[PET-OMat-S (machine-learned potential)] monoclinic NSSc4 [C2/m]: energy of formation = -1.22 eV/atom
[HSE] orthorhombic CoMnNi3Pt4 [Imm2] (remark: doubtful: it includes the strain energy of another functional's geometry): energy of formation = -0.37 eV/atom
[GGA-PBEsol] tetragonal Cd2Mg2Te5Zn [I-4m2]: energy of formation = -0.55 eV/atom
[RPA@r²SCAN] trigonal Al2GeO6Si [P31m]: energy of formation = -2.78 eV/atom